Calculated properties

Q: What does r²SCAN, from the optical spectrum give for Al7CuPt4 in P-43m?
A: The free-carrier plasma energy is 6.13 eV.

Task: estimate the r²SCAN+rVV10, from the optical spectrum result for AcSbTe3S in P4/nmm.
Answer: free-carrier plasma energy 7.21 eV

Q: What does r²SCAN, from the optical spectrum give for Rh2Mg4Sr3Na in Pm (wavelength: 633, thickness: 10)?
A: The free-carrier plasma energy is 3.19 eV.

Q: What does r²SCAN, from the optical spectrum give for Th2CSb in R-3m?
A: The free-carrier plasma energy is 3.05 eV.

Task: estimate the r²SCAN, from the optical spectrum result for RhCaAs in Pnma.
Answer: free-carrier plasma energy 3.13 eV

Q: What does r²SCAN, from the optical spectrum give for Mg2Cu in Pnma (wavelength: 633, thickness: 10)?
A: The free-carrier plasma energy is 6.80 eV.

Q: What does r²SCAN, from the optical spectrum give for LiSb2Te in P-3m1?
A: The free-carrier plasma energy is 7.33 eV.

Task: estimate the r²SCAN, from the optical spectrum result for Ni4P3S5 in R3.
Answer: free-carrier plasma energy 1.65 eV